Simulation summary

[r2SCAN ΔSCF on r2SCAN+rVV10 geometries] (101) face of alpha-cristobalite SiO2 carrying 4.9 hydroxyls per square nanometre as single silanols, Se atom (in C5H14OSbSeSi; bonded to Si and Sb) of the adsorbed product of the step O-Sb(OEt)2* + Se(SiMe3)2 → O-Sb(OEt)(Se(SiMe3))* + SiMe3(OEt) (earlier: Sb(OEt)3 binds at O-H and loses OEt as EtOH), adsorbate coverage of 0.61 per nm² (remark: not checked against measurements; the product may have lower forms; less sure, as electrons probably drifted into a level that the hole pulls down): core-level Se 3d5/2 binding-energy shift (relative to Se bonded to 2 Si in gaseous Se(SiMe3)2) = -0.02 eV, final-state (screening) part of the Se 3d5/2 shift (relative to Se bonded to 2 Si in gaseous Se(SiMe3)2) = -0.85 eV